Calculated properties

melt-quenched amorphous InGaZnO4 (quench rate 3 K/ps), O atom (neighbours Zn at 1.98 Å (which has 4 O), In at 2.13 Å (6 O), Ga at 2.18 Å (5 O), In at 2.20 Å (6 O)), no defects, quench #1
functional: HSE06 ΔSCF on r2SCAN geometries
remark: not checked against measurements; a learned potential made the glass
O 1s core-level binding energy shift relative to the O average in the defect-free film: -0.32 eV